Calculated properties

Within r2SCAN+U, MnSbO4 in No. 8 is found to have an O 2p electron count per atom (filled states) of 5.1 and a barycentre of the filled part of the O 2p band referenced to the Fermi energy of -4.23 eV. Within r²SCAN, SrAl3(BO3)4 in R32 is found to have an Al 3p electron count per atom (filled states) of 0.7, an occupied Al 3p band center relative to the valence band maximum of -4.62 eV, a B 2p electron count per atom (filled states) of 1.0, an occupied B 2p band center relative to the valence band maximum of -4.61 eV, an O 2p electron count per atom (filled states) of 5.0 and an occupied O 2p band center relative to the valence band maximum of -2.94 eV. Within r²SCAN, KInCr2O8 in No. 148 is found to have a Cr 3d electron count per atom (filled states) of 3.9, an occupied Cr 3d band center relative to the valence band maximum of -3.36 eV, an O 2p electron count per atom (filled states) of 4.7 and an occupied O 2p band center relative to the valence band maximum of -1.80 eV. Rb3AcNb2O8 in P-3m1 was studied in r²SCAN, where its Nb 4d electron count per atom (filled states) equals 2.8, its occupied Nb 4d band center relative to the valence band maximum equals -2.38 eV, its O 2p electron count per atom (filled states) equals 4.9 and its occupied O 2p band center relative to the valence band maximum equals -1.25 eV. Within r²SCAN, NbVCP in No. 186 is found to have a Nb 4d electron count per atom (filled states) of 4.2, a V 3d electron count per atom (filled states) of 3.9, a barycentre of the filled part of the V 3d band referenced to the Fermi energy of -3.08 eV, a C 2p electron count per atom (filled states) of 3.3, a barycentre of the filled part of the C 2p band referenced to the Fermi energy of -4.64 eV and a P 3p electron count per atom (filled states) of 3.6. Within r²SCAN, YbCN2 in No. 62 is found to have a N 2p electron count per atom (filled states) of 3.9 and an occupied N 2p band center relative to the valence band maximum of -6.81 eV. Nb3Mo4Cr in No. 123 was studied in r²SCAN, where its Nb 4d electron count per atom (filled states) equals 4.2, its barycentre of the filled part of the Nb 4d band referenced to the Fermi energy equals -2.26 eV, its Mo 4d electron count per atom (filled states) equals 5.2, its barycentre of the filled part of the Mo 4d band referenced to the Fermi energy equals -2.25 eV, its Cr 3d electron count per atom (filled states) equals 5.1 and its barycentre of the filled part of the Cr 3d band referenced to the Fermi energy equals -1.92 eV. Within r2SCAN+rVV10, C6H3B3F9K3 in No. 2 is found to have a H 1s electron count per atom (filled states) of 0.7, an occupied H 1s band center relative to the valence band maximum of -4.72 eV, a F 2p electron count per atom (filled states) of 5.6 and an occupied F 2p band center relative to the valence band maximum of -4.27 eV. Within r²SCAN, tricopper silicide in No. 139 is found to have a Cu 3d electron count per atom (filled states) of 9.7, a barycentre of the filled part of the Cu 3d band referenced to the Fermi energy of -3.78 eV, a Si 3p electron count per atom (filled states) of 3.4 and a barycentre of the filled part of the Si 3p band referenced to the Fermi energy of -4.56 eV. C3H9Cl3MnN2O2 in No. 29 was studied in r2SCAN+U+rVV10, where its N 2p electron count per atom (filled states) equals 3.5, its occupied N 2p band center relative to the valence band maximum equals -6.87 eV, its H 1s electron count per atom (filled states) equals 0.5, its occupied H 1s band center relative to the valence band maximum equals -7.58 eV, its Mn 3d electron count per atom (filled states) equals 5.2 and its occupied Mn 3d band center relative to the valence band maximum equals -2.28 eV. Within r²SCAN, Ti2Mo4Al3C3 in No. 15 is found to have a Ti 3d electron count per atom (filled states) of 2.9, a barycentre of the filled part of the Ti 3d band referenced to the Fermi energy of -2.67 eV, a Mo 4d electron count per atom (filled states) of 5.2, a barycentre of the filled part of the Mo 4d band referenced to the Fermi energy of -3.42 eV, an Al 3p electron count per atom (filled states) of 2.2 and a barycentre of the filled part of the Al 3p band referenced to the Fermi energy of -3.37 eV. Within r²SCAN, ZrIrSb in F-43m is found to have a Sb 5p electron count per atom (filled states) of 3.5 and an occupied Sb 5p band center relative to the valence band maximum of -3.48 eV. Cs2KBr3 in No. 164 was studied in r2SCAN+rVV10, where its Cs 5p electron count per atom (filled states) equals 6.0, its occupied Cs 5p band center relative to the valence band maximum equals -6.32 eV, its K 3p electron count per atom (filled states) equals 6.0, its occupied K 3p band center relative to the valence band maximum equals -11.47 eV, its Br 4p electron count per atom (filled states) equals 5.8 and its occupied Br 4p band center relative to the valence band maximum equals -0.37 eV. Fe3O2F4 in No. 12 was studied in r2SCAN+U, where its Fe 3d electron count per atom (filled states) equals 5.8, its occupied Fe 3d band center relative to the valence band maximum equals -5.85 eV, its O 2p electron count per atom (filled states) equals 5.2, its occupied O 2p band center relative to the valence band maximum equals -3.62 eV, its F 2p electron count per atom (filled states) equals 5.7 and its occupied F 2p band center relative to the valence band maximum equals -5.81 eV. Rb2AuCl in No. 63 was studied in r2SCAN+rVV10, where its Rb 4p electron count per atom (filled states) equals 6.0, its occupied Rb 4p band center relative to the valence band maximum equals -11.75 eV, its Au 5d electron count per atom (filled states) equals 9.9, its occupied Au 5d band center relative to the valence band maximum equals -3.05 eV, its Cl 3p electron count per atom (filled states) equals 5.8 and its occupied Cl 3p band center relative to the valence band maximum equals -3.94 eV. Within r2SCAN+U, CoFeCrO4 in P4122 is found to have a Co 3d electron count per atom (filled states) of 7.2, an occupied Co 3d band center relative to the valence band maximum of -2.95 eV, a Fe 3d electron count per atom (filled states) of 5.7, an occupied Fe 3d band center relative to the valence band maximum of -6.31 eV, a Cr 3d electron count per atom (filled states) of 4.1 and an occupied Cr 3d band center relative to the valence band maximum of -2.34 eV. Ba3Au4Zn7 in No. 12 was studied in r²SCAN, where its Ba 5p electron count per atom (filled states) equals 6.0, its barycentre of the filled part of the Ba 5p band referenced to the Fermi energy equals -13.78 eV, its Au 5d electron count per atom (filled states) equals 9.8, its barycentre of the filled part of the Au 5d band referenced to the Fermi energy equals -4.70 eV, its Zn 3d electron count per atom (filled states) equals 10 and its barycentre of the filled part of the Zn 3d band referenced to the Fermi energy equals -7.49 eV. Ba5Sr2Nb3O15 in I4 was studied in r²SCAN, where its Ba 5p electron count per atom (filled states) equals 5.9, its barycentre of the filled part of the Ba 5p band referenced to the Fermi energy equals -10.57 eV, its Nb 4d electron count per atom (filled states) equals 2.6, its barycentre of the filled part of the Nb 4d band referenced to the Fermi energy equals -3.03 eV, its O 2p electron count per atom (filled states) equals 5.1 and its barycentre of the filled part of the O 2p band referenced to the Fermi energy equals -1.58 eV. SnTeO4 in No. 30 was studied in r²SCAN, where its Te 5p electron count per atom (filled states) equals 1.8, its occupied Te 5p band center relative to the valence band maximum equals -5.33 eV, its O 2p electron count per atom (filled states) equals 5.0 and its occupied O 2p band center relative to the valence band maximum equals -3.44 eV. Within r2SCAN+rVV10, C16H14Ag4I5N in No. 7 is found to have an Ag 4d electron count per atom (filled states) of 9.9, an occupied Ag 4d band center relative to the valence band maximum of -3.00 eV, a C 2p electron count per atom (filled states) of 2.7, an occupied C 2p band center relative to the valence band maximum of -5.60 eV, a N 2p electron count per atom (filled states) of 2.6 and an occupied N 2p band center relative to the valence band maximum of -7.00 eV. Within r²SCAN, BaSr5Pt3 in No. 10 is found to have a Ba 5p electron count per atom (filled states) of 6.0, a barycentre of the filled part of the Ba 5p band referenced to the Fermi energy of -13.90 eV, a Pt 5d electron count per atom (filled states) of 9.6 and a barycentre of the filled part of the Pt 5d band referenced to the Fermi energy of -2.73 eV. Within r²SCAN, ScCoGa5 in No. 123 is found to have a Ga 4p electron count per atom (filled states) of 2.1 and a barycentre of the filled part of the Ga 4p band referenced to the Fermi energy of -4.02 eV. C12H6MnN2O4 in No. 15 was studied in r2SCAN+rVV10, where its Mn 3d electron count per atom (filled states) equals 5.2, its occupied Mn 3d band center relative to the valence band maximum equals -1.64 eV, its C 2p electron count per atom (filled states) equals 2.4, its occupied C 2p band center relative to the valence band maximum equals -6.15 eV, its O 2p electron count per atom (filled states) equals 4.7 and its occupied O 2p band center relative to the valence band maximum equals -4.51 eV. La3ScIn2 in No. 65 was studied in r²SCAN, where its La 5d electron count per atom (filled states) equals 2.3, its barycentre of the filled part of the La 5d band referenced to the Fermi energy equals -1.34 eV, its La 4f electron count per atom (filled states) equals 0.1, its barycentre of the filled part of the La 4f band referenced to the Fermi energy equals -0.72 eV, its Sc 3d electron count per atom (filled states) equals 1.6 and its barycentre of the filled part of the Sc 3d band referenced to the Fermi energy equals -0.75 eV.